Computed values

Crystal; Space group; Case; Theory; Remark; Result
cubic ErMoO₆Ra₂; Fm-3m; -; GGA-PBEsol; -; ΔHf -2.79 eV/atom
rhombohedral Mg₃N₂; R-3c; [0001] axis strained by +1%, remaining dimensions unchanged; r²SCAN; -; "mean distance to the closest neighbouring atom 2.092 angstrom; shortest Mg–X distance (X in the first shell) 2.092 angstrom; maximum distance from Mg to its first-shell neighbors 2.203 angstrom"
orthorhombic SnTi₃; Cmcm; -; GGA-PBEsol; -; cell volume per atom 17.4 Å3/atom
HfZrVNi; P4mm; -; GGA-PBEsol; -; cell volume per atom 16.4 Å3/atom
cubic AgCa₃Sr; Pm-3m; -; PET-OMAD-S (machine-learned potential); without LO-TO splitting; highest phonon wavenumber at q = 0 (without LO–TO splitting) 207 1/cm
monoclinic ordered Ag₂Si₀.₅Ge₀.₅Se₀.₅S₂.₅; Cm; -; vdW-DF3-opt1; doubtful: it includes the strain energy of another functional's geometry; ΔHf -0.31 eV/atom
tetragonal F₆KTa; P4₂/mcm; -; r²SCAN; without LO-TO splitting; highest phonon wavenumber at q = 0 (without LO–TO splitting) 693 1/cm
tetragonal HI₂K; I4/mcm; -; GGA-PBEsol; -; "harmonic mean of the directional hole effective masses 0.697 m_0; Hill shear modulus 5.69 GPa; VRH-averaged elastic modulus E 14.50 GPa; C11 22.21 GPa; C12 11.63 GPa"